Gd2Ba3O7 (space group I4/mmm, no. 139) | r2SCAN | net magnetic moment: 1.0 μB/atom